First-principles data

Task: estimate the DFT-r2SCAN result for Cu2Ni4Pd (Cm, #8).
Answer: avg. distance from Pd to its 12 NNs 2.556 Å and avg. distance from Ni to its 12 NNs 2.530 Å

Task: estimate the DFT-PBEsol result for a (10-10) slab of Mg3Ir2CuIn3 (P-62m, #189) (13.2 Å film).
Answer: surface energy γ 1.38 J m-2

Task: estimate the optB88-vdW result for Ta2NbCN2 (P3m1).
Answer: density of states N(E) averaged over approximately EF ± 0.2 eV 0.411 states/eV per atom

Q: What does SCAN+rVV10 give for a (100) slab of Ba2MgAs2 (Cmc2_1, #36) (9.1 Å film)?
A: The calculated energy gap is 0.78 eV.